{"formula": "Rb₂S₂", "sg": "#189", "measured": "Rb2S2 (phase not stated): density = 2.79 g/cm³", "xc": "r2SCAN+rVV10", "density ρ [g/cm³]": 2.88, "energy above the convex hull of competing phases [meV per atom]": -33, "cohesive energy (E_coh) [eV/atom]": 3.06}
{"formula": "Gd₃Mg₂AlSi₂O₁₂", "sg": "#142", "xc": "r²SCAN", "density ρ [g/cm³]": 5.82, "energy above the convex hull of competing phases [meV per atom]": -11, "cohesive energy (E_coh) [eV/atom]": 6.54}
{"formula": "Ti₃Co₄Ga", "sg": "#166", "xc": "r²SCAN", "density ρ [g/cm³]": 7.28, "energy above the convex hull of competing phases [meV per atom]": -5, "cohesive energy (E_coh) [eV/atom]": 4.94, "total DOS at the Fermi energy [per eV per atom]": 0.28}
{"formula": "Pb2ThO4", "sg": "R-3m", "xc": "r²SCAN", "density ρ [g/cm³]": 8.78, "energy above the convex hull of competing phases [meV per atom]": 71, "cohesive energy (E_coh) [eV/atom]": 5.72}
{"formula": "Pd₂₉Tl₇", "sg": "#25", "xc": "r²SCAN", "density ρ [g/cm³]": 12.86, "energy above the convex hull of competing phases [meV per atom]": 28, "cohesive energy (E_coh) [eV/atom]": 3.87, "total DOS at the Fermi energy [per eV per atom]": 0.79}
{"formula": "Ag₆CrCl₈", "sg": "#139", "xc": "r²SCAN", "density ρ [g/cm³]": 4.84, "energy above the convex hull of competing phases [meV per atom]": 53, "cohesive energy (E_coh) [eV/atom]": 2.86}
{"formula": "Ag3AlO4", "sg": "P-43n", "xc": "r²SCAN", "density ρ [g/cm³]": 6.70, "energy above the convex hull of competing phases [meV per atom]": 129, "cohesive energy (E_coh) [eV/atom]": 3.99, "total DOS at the Fermi energy [per eV per atom]": 0.46}
{"formula": "MgVOsIr", "sg": "P4mm", "xc": "r²SCAN", "density ρ [g/cm³]": 13.40, "energy above the convex hull of competing phases [meV per atom]": 46, "cohesive energy (E_coh) [eV/atom]": 5.77, "total DOS at the Fermi energy [per eV per atom]": 0.52}
{"formula": "Fe₅GaAl₂", "sg": "#139", "xc": "r²SCAN", "density ρ [g/cm³]": 6.67, "cohesive energy (E_coh) [eV/atom]": 4.28, "total DOS at the Fermi energy [per eV per atom]": 0.70}
{"formula": "ScB3C3", "sg": "P-62m", "xc": "r²SCAN", "density ρ [g/cm³]": 2.62, "energy above the convex hull of competing phases [meV per atom]": 48, "cohesive energy (E_coh) [eV/atom]": 6.85}
{"formula": "La₂Mo₂O₉", "sg": "#36", "xc": "r2SCAN+U", "density ρ [g/cm³]": 5.48, "energy above the convex hull of competing phases [meV per atom]": 103}
{"formula": "IrPt4", "sg": "R-3m", "xc": "r²SCAN", "density ρ [g/cm³]": 21.43, "energy above the convex hull of competing phases [meV per atom]": 32, "cohesive energy (E_coh) [eV/atom]": 5.94, "total DOS at the Fermi energy [per eV per atom]": 1.58}